Calculated properties

compound, space group, case, functional, result, lab value
Th2PdAu3, P-6m2, -, PBEsol, heat of formation -0.72 eV per atom, -
ordered Rb0.75Na0.25MgF3, Im-3m, +0.75% biaxial strain parallel to (111), PBE, E_strain 0.868 meV per atom; mean in-plane stress (negative in compression) 1.029 GPa, -
stishovite (SiO2), P42/mnm, -, LDA, static dielectric constant 10.1, SiO2 (phase not stated): static permittivity 3.9
ordered Ta0.5Nb0.5N, P3m1, -, PBEsol, DOS at the Fermi level 0.252 states/eV per atom; Fermi-surface average of v_F 3.207 10⁵ m/s, -
Zr2Ti4NbN7, R-3m, +1.5% biaxial strain in the (0001) plane, PET-OMAD-S (machine-learned potential), atomic volume 10.3 A^3/atom, -
Li2BiNbO6, R3, "ε_[0001] = +0.5%, uniaxial", HSE06@PBE, computed band gap 3.06 eV, -
Ta3VO10, Pm, -, WC, m_h* (harmonic average over directions) 2.351 m_0, -
Rb2PtS2, Immm, +3% biaxial strain parallel to (001), PET-OMAD-S (machine-learned potential), E_strain 13.74 meV per atom; mean in-plane stress (negative in compression) 2.746 GPa, -
YScAlN3, Imm2, -, revPBE, m_h* (harmonic average over directions) 0.390 m_0, -
WSTe, Pm, +2% biaxial strain parallel to (001), PBE0@PBE, computed min. direct gap 1.572 eV, -
ordered Mg0.4Zn0.6S0.6Se0.4, R3m, -, PBE, computed band gap 1.95 eV, -
CaSn3O4, Cm, 2 GPa, PBEsol, CBM effective mass 0.39 m_0, -
Ni3Au2Cd3, Pmmm, -0.8% biaxial strain parallel to (001), PBE, atomic volume 15.9 A^3/atom, -
EuFeCo3C, P6/mmm, -, PBE+U, net spin moment 0.36 Bohr magnetons per atom, -
tin antimonide, P6/mmm, -, r²SCAN+SOC, average DOS within approximately ±0.2 eV of the Fermi level 0.492 states/eV per atom; Fermi-surface average of v_F 13.73 10⁵ m/s, -
FeCoNi, P3m1, "ε_[0001] = -1%, uniaxial", PBEsol, atomic volume 10.6 A^3/atom, -